Calculated properties

According to r²SCAN, a regular Si–Si bond with a single additional H atom, near the SiO₂/unstrained Si₀.₂₅Ge₀.₇₅(001) interface (0.7 Å into the Si0.25Ge0.75 from interface 2) (remark: one site in one model; a metastable level in HSE06; the passivant doesn't stay bonded at the defect; the defect moves or rebonds away from this site; its rebonding leaves an atom further out short of a bond; the same calculation in HSE06 missed its lab check) has an Et − Ev (0/-1), Si₀.₂₅Ge₀.₇₅ of 0.18 eV.